Simulation summary

According to PBE+D3(BJ), trigonal Li-Ca-Ag compound Li2CaAg3 in P-3m1, #164 (remark: doubtful: it includes the strain energy of another functional's geometry) has an energy of mixing from LiAg and CaAg in the Pm-3m structure of 45.66 meV/atom.